[rev-vdW-DF2//r²SCAN+rVV10] clean W(110) surface, H2O adsorbed on a full inhibitor layer of C6H6 (bound by C6H6 → C6H5* + ½ H2; 2.7 per nm²), slab cell with a surface area of 1.48 nm² (remark: r2SCAN+rVV10 missed its lab check on layers' densities and losses; includes a rearrangement of the surface): molecular adsorption energy (negative if bound) = -0.29 eV
[HSE06-D3(BJ)//r²SCAN+rVV10] β-Si3N4(0001) with 6.0 OH and 6.0 NH per nm², carrying the product of O-H* + Mo(MeCp)(CO)2(NO) → O-Mo(CO)2(NO)* + MeCpH, reaction Mo(CO)2(NO)* + H2 → MoH(CO)2(NO)* + H* (with that H on an atom that held the fragment), slab cell with a surface area of 1.50 nm² (remark: not checked against measurements; the precursor's own reaction is doubtful; the slab has a lower form): activation barrier (from the adsorbed state) = 1.20 eV, transition-state energy (relative to the separated reactants) = 0.93 eV, reaction energy (from the separated reactants to the adsorbed products) = 0.61 eV
[RPBE//r²SCAN+rVV10] clean TiN(100), H2 adsorbed on a full inhibitor layer of trimethoxy(phenyl)silane (bound by SiPh(OMe)3 → SiC8H11O2* + CH3O*; 1.1 per nm²), slab cell with a surface area of 1.78 nm² (remark: r2SCAN+rVV10 missed its lab check on layers' densities and losses): molecular adsorption energy (negative if bound) = 0.01 eV
[transition-state theory on rev-vdW-DF2//r²SCAN+rVV10] aminated monoclinic HfO2(001), with 3.8 bridging NH2 and 3.8 bridging OH per nm², reaction MoO2Cl2 → MoO2Cl(H)* + Cl* (addition of the surface's O-H to its oxo ligand, with what it took from the surface in brackets, in which further bonds part too), 1.06 nm² cell, gas at 10 Pa (remark: this method missed its lab check on sticking probabilities; a lower path may exist; other bonds change too; the product can fall back, so it assumes a further step that takes 1 s; the saddle may be that of another motion; the slab has a lower form; with estimated vibrations): log10 of the net rate per site in s⁻¹, ignoring competing reactions (150 °C) = -2.0, log10 of the net rate per site in s⁻¹, ignoring competing reactions (250 °C) = -2.1, log10 of the net rate per site in s⁻¹, ignoring competing reactions (350 °C) = -3.8, log10 of the net rate per site in s⁻¹, ignoring competing reactions (450 °C) = -5.2
[transition-state theory on ωB97M-V//r²SCAN+rVV10] methyl-terminated amorphous SiO2 with residual OH (2.8 Si-CH3 and 1.4 OH per nm²), a model of SiOCH, reaction O-H* + Ir(MeCp)(chd) → O-Ir(chd)* + MeCpH (Ir(MeCp)(chd) = (1,3-cyclohexadiene)(methylcyclopentadienyl)iridium), surface cell area 1.45 nm², p = 10 Pa (remark: r2SCAN+rVV10 missed its lab check on sticking probabilities; one patch of a glass that a learned potential made; the slab may have a lower form): Arrhenius activation energy of the reaction from the adsorbed state (250 °C) = 1.76 eV, log10 of the rate constant of the reaction from the adsorbed state in s⁻¹ (250 °C) = -4.2, log10 of the reverse rate constant in s⁻¹ (250 °C) = 6.8, log10 of the reaction probability per collision (250 °C) = -15.0
[transition-state theory on optB88-vdW//r²SCAN+rVV10] clean Ru(0001) surface, bis(ethylcyclopentadienyl)ruthenium adsorbed on a full inhibitor layer of acetone (bound by acetone → C3H5O* + ½ H2; 4.4 per nm²), less one molecule per cell,, surface cell area 1.57 nm², p = 10 Pa (remark: not checked against measurements; with estimated vibrations): log10 of the equilibrium fractional coverage by the intact molecule, ignoring reactions (250 °C) = -2.0
[transition-state theory on r²SCAN+rVV10] clean Cu(111) surface, reaction [C4H9O3P]H* + Hf(NEtMe)4 → [C4H9O3P]Hf(NEtMe)3* + HNEtMe (Hf(NEtMe)4 = tetrakis(ethylmethylamido)hafnium) at a full inhibitor layer of butylphosphonic acid (bound by BuPO3H2 → PC4H10O3* + ½ H2; 5.4 per nm²), less one molecule per cell,, surface cell area 1.48 nm², p = 10 Pa (remark: not checked against measurements; a chelated product may be lower; a product has no bond to the surface, and might desorb; the reference layer relaxed to a lower form; the separated products may be too high; with estimated vibrations): log10 of the prefactor of desorption of the gaseous product in s⁻¹ (250 °C) = 19.2, log10 of the rate constant of desorption of the gaseous product in s⁻¹ (250 °C) = 9.8